[CCSD(T)//ωB97X-D3(BJ)] the gas-phase ion-pair formation e⁻ + MgCl(OH) → MgCl⁺ + OH⁻ + e⁻ (remark: not checked against measurements): thermochemical onset at 0 K = 10.64 eV
[B2GP-PLYP-D3(BJ)//ωB97X-D3(BJ)] dissociative electron capture by RuCl2(NH2) in the gas phase giving RuCl2 + NH2⁻ (remark: not checked against measurements): thermochemical onset at 0 K = 1.67 eV
[PBE0-D3(BJ)//ωB97X-D3(BJ)] gas-phase dissociative electron attachment e⁻ + W(CO)4(NCMe) → W(CO)4⁻ + MeCN, NCMe: acetonitrile (remark: not checked against measurements): thermochemical onset at 0 K = -0.37 eV
[B2GP-PLYP-D3(BJ)//ωB97X-D3(BJ)] gas-phase dissociative ionization e⁻ + BMe2(NSi2H6) → BMe(NSi2H6)⁺ + CH3 + 2 e⁻ (remark: not checked against measurements): thermochemical onset at 0 K = 9.61 eV
[ωB97M-V//ωB97X-D3(BJ)] gas-phase dissociative ionization e⁻ + CNMe → CH2NC + H⁺ + 2 e⁻, parent molecule: methyl isocyanide: thermochemical onset at 0 K = 17.49 eV
[r2SCAN-D4//ωB97X-D3(BJ)] gas-phase dissociative ionization e⁻ + GaCl(NMe3) → Ga(NMe3)⁺ + Cl + 2 e⁻ (remark: not checked against measurements): thermochemical onset at 0 K = 9.67 eV
[r2SCAN-D4//ωB97X-D3(BJ)] gas-phase ion-pair formation e⁻ + CH2=C=CH2 → CH2C≡CH⁺ + H⁻ + e⁻, parent molecule: allene (remark: not checked against measurements): thermochemical onset at 0 K = 11.85 eV
[r2SCAN-D4//ωB97X-D3(BJ)] gas-phase dissociative ionization e⁻ + SiMeEt → SiEt + CH3⁺ + 2 e⁻ (remark: not checked against measurements): thermochemical onset at 0 K = 13.07 eV